Computed values

r2SCAN meta-GGA gives vanadium replacing molybdenum in ordered W0.8Mo0.2 in R-3m, rhombohedral (1/7 substitution) (remark: doubtful: it includes the strain energy of another functional's geometry) a substitution energy of -0.5 eV.
SevenNet-l3i5 (machine-learned potential) gives Mn_{Ni} in TiCoNiSi6 in Cm, monoclinic (1/4 substitution) a substitution energy of 0.2 eV.
DFT (PBE) predicts that Ge_{As} in ordered GaP0.8As0.2 in I-4, tetragonal (1/4 substitution) has a substitution energy of 1.4 eV.
MACE-MPA-0 (machine-learned potential) gives Cd substituting for In (next to 4 As) in In2GaPAs2 in Imm2 (1 in 10) a substitution energy of 0.3 eV.
DFT (PBEsol) gives Cd_{In} in α-CuInSe2 (1/8 substitution) a substitution energy of 0.2 eV.
DFT (PBEsol) predicts that Bi_{Mg} in MgCdZnO3 in P3m1, trigonal ((0001)-oriented, in-plane biaxial strain of -1%, 1 of 4 sites doped) has a substitution energy of 6.0 eV.
DFT (PBE) predicts that C substituting for N (next to 2 Hf and 4 Ti) in HfTiN2 in Pmmm (under +0.5% of biaxial strain in the (100) plane ({110} on the underlying cubic axes), 1 in 16) (remark: doubtful: it includes the strain energy of another functional's geometry) has a substitution energy of 1.6 eV.
DFT (PBEsol) predicts that As_{Se} in ordered MgS0.5Se0.5 in P-4m2, tetragonal (1/8 substitution) has a substitution energy of 3.1 eV.
DFT (PBEsol) gives Ga_{Sn} in ordered Sn0.25Si0.75 in P-4m2, tetragonal (1/8 substitution) (remark: doubtful: it includes the strain energy of another functional's geometry) a substitution energy of 0.0 eV.
r2SCAN meta-GGA predicts that Se_{P} (next to 3 Ga and 1 In) in ordered In0.5Ga0.5P0.75As0.25 in R3m, rhombohedral (1/12 substitution) (remark: doubtful) has a substitution energy of 0.3 eV.
MACE-MPA-0 (machine-learned potential) gives Zn_{Al} (4-fold site) in a sheet of CuAl2S4 (1/8 substitution) a substitution energy of 0.4 eV.
DFT (PBE) gives P_{S} in wurtzite CdS ((0001)-oriented, in-plane biaxial strain of +0.75%, 1 of 18 sites doped) a substitution energy of 2.4 eV.
PET-MAD-S 1.6 (machine-learned potential) predicts that Ga_{Si} in TaSiC2 in P3m1, trigonal (1/9 substitution) has a substitution energy of 0.1 eV.
MACE-MPA-0+D3(BJ) (machine-learned potential) predicts that Zn substituting for In in InTe in P63/mmc (1 in 16) has a substitution energy of 0.3 eV.
PET-OMAD-S (machine-learned potential) gives Sc_{Ti} (site 2 of 3) in TaTi3Si4 in Pmmm, orthorhombic (1/12 substitution) a substitution energy of 0.3 eV.
r²SCAN+D3(BJ) predicts that In_{Ti} (next to 3 S and 3 Se) in TiSnS3Se in P3m1, trigonal (1/6 substitution) has a substitution energy of 3.1 eV.
DFT (PBE) gives Sn substituting for In in InAl3C3 in P-6m2 (1 in 4) (remark: doubtful: it includes the strain energy of another functional's geometry) a substitution energy of 0.0 eV.
DFT (PBE) predicts that Hg_{Al} (next to 2 As and 2 P) in ordered AlP0.25As0.75 in Amm2, orthorhombic (1/32 substitution) (remark: doubtful: it includes the strain energy of another functional's geometry) has a substitution energy of 1.8 eV.
rVV10 gives Fe_{Mo} (site 2 of 3) in ZrMo3Te8 in Pm, monoclinic (1/6 substitution) a substitution energy of 0.8 eV.
MACE-MPA-0 (machine-learned potential) gives O substituting for N (next to 1 Hf and 5 Ti) in TiHfCN in P4mm (1 in 8) a substitution energy of -1.9 eV.
DFT (PBE) predicts that Pb_{Ta} in TaP in P-6m2, hexagonal (1/18 substitution) has a substitution energy of 5.7 eV.
MACE-MPA-0 (machine-learned potential) gives In substituting for Si (next to 1 Co, 3 Si and 3 V) in VCo2Si6 in P-3m1 (1 in 24) a substitution energy of 0.7 eV.
PW91 predicts that Al_{Ge} in ordered Ge1.5Si1.5N4 in R3, rhombohedral (1/6 substitution) (remark: doubtful: it includes the strain energy of another functional's geometry) has a substitution energy of -1.7 eV.
PET-OMAD-S (machine-learned potential) gives La_{Y} (10-fold site) in Y4As2S3 in P-6m2, hexagonal (1/12 substitution) a substitution energy of 0.0 eV.
DFT (PBEsol) predicts that Zr_{Sr} in SrAg2 in Imma, orthorhombic (1/8 substitution) has a substitution energy of 2.0 eV.
LAK gives As substituting for P in AlP in Imm2 (under -1% of biaxial strain in the (110) plane, 1 in 16) (remark: doubtful: it includes the strain energy of another functional's geometry) a substitution energy of 0.5 eV.
r2SCAN meta-GGA gives Si_{C} in Zr2CS MAX phase in P63/mmc, hexagonal (1/8 substitution) (remark: doubtful: it includes the strain energy of another functional's geometry) a substitution energy of 2.3 eV.
DFT-LDA predicts that Pd_{Ag} (site 2 of 2) in Ag3Cu3Sn2 in Pmm2, orthorhombic (1 in every 12, with -0.75% equibiaxial strain parallel to (100) in the ordered crystal's frame) (remark: doubtful) has a substitution energy of -1.0 eV.
DFT (PBEsol) predicts that Ag substituting for Ir (site 2 of 2) in PaIr3 in P4/mmm (under +2.4% of biaxial strain in the (001) plane, 1 in 24) (remark: doubtful) has a substitution energy of 1.1 eV.
DFT (PBEsol) gives Bi_{V} in VNb2CN2 in P-6m2, hexagonal (1/4 substitution) a substitution energy of 7.1 eV.
PET-OMat-S+D3(BJ) (machine-learned potential) predicts that Br_{S} in ordered InTe0.5Se0.25S0.25 in P3m1, trigonal (1/4 substitution) has a substitution energy of 0.1 eV.
r²SCAN+D4 predicts that C_{N} (site 2 of 6) in In2Ga3AlN6 in P3m1, trigonal (1/18 substitution) has a substitution energy of 3.9 eV.